First-principles data

[vdW-DF2] orthorhombic titanium dichloride (TiCl2) in Fmm2: calculated energy gap = 0.74 eV
[MACE-MPA-0 (machine-learned potential)] orthorhombic MnCo5Tl6 in Cmmm, ε_biax = +2% in the (001) plane: volume = 17.5 Å^3/atom
[PET-OMAD-S (machine-learned potential)] Ga4Al3P2As5 in R3m: modulus of rigidity (Hill average) = 38.35 GPa, Young's modulus (Voigt–Reuss–Hill average) = 97.09 GPa, elastic stiffness coefficient c11 = 128.3 GPa, elastic stiffness coefficient c12 = 43.71 GPa, elastic stiffness coefficient c13 = 35.19 GPa, elastic stiffness coefficient c33 = 137.2 GPa
[PET-OMat-S (machine-learned potential)] tetragonal MnFe2Pt2Pd in P4/mmm: lowest zone-centre optic mode frequency (negative when imaginary) = 59.63 1/cm
[optPBE-vdW] tetragonal Ag2HgGeS4 in I-42m (remark: doubtful: the gap is so narrow that the bands may be crossed or inverted): calculated minimum direct band gap = 0.081 eV
[MVS] triclinic C12H12Br4CuN2 in P-1 (remark: doubtful: a missing or small moment may come from starting with too little spin, or none): near-Fermi-level density of states (DOS, window half-width ≈ 0.4 eV) = 0.083 states/eV per atom
[r2SCAN0] triclinic Ba4SnGe3O12 in P1, ε_biax = +2% in the (001) plane: calculated energy gap = 5.73 eV
[SCAN] trigonal diiron nitride (Fe2N) in P-3m1 (remark: doubtful: it includes the strain energy of another functional's geometry): ΔE relative to P-31m = 32.10 meV atom⁻¹
[GLLB-SC] tetragonal LiAg2TaSe4 in I-4, -4.5% [100] uniaxial strain (remark: doubtful): electron effective mass m* = 0.68 m_e
[HSE06@PBE] orthorhombic tantalum(V) nitride, -1.5% [100] uniaxial strain: calculated minimum direct band gap = 2.696 eV
[PET-OMat-S (machine-learned potential)] HfRhIn5 in P4/mmm: elastic stiffness coefficient c44 = 32.94 GPa, Hill-averaged Poisson ratio = 0.340, polycrystalline longitudinal sound velocity = 3.598 km/s, shear sound speed (polycrystalline) = 1.772 km/s, elastic-constant Debye temperature TD = 210.9 K
[rSCAN] tetragonal Pb2LiCuS2F2 in P-4m2, ε_biax = -3.6% in the (001) plane: volume = 16.4 Å^3/atom